Simulation summary

compound	space group	method	result
Ti3Ni2Ir2	C2/m	r²SCAN	DOS(EF) (with SOC) 0.65 per eV per atom; atomization energy per atom with SOC 5.76 eV/atom
LiNp2VO8	Cmmm, No. 65	r²SCAN	DOS(EF) (with SOC) 0.16 per eV per atom
NiZrTe2	Cmce, No. 64	r2SCAN+rVV10	DOS(EF) (with SOC) 0.18 per eV per atom
Sc2Pt2Sn	C2/c, No. 15	r²SCAN	DOS(EF) (with SOC) 0.48 per eV per atom